DFT results

[DFT (r2SCAN)] NbN (space group Fm3̄m, no. 225): E_form = -1.11 eV/atom [expt.: NbN (phase not stated): formation enthalpy = -59 kcal/mol (298 K)]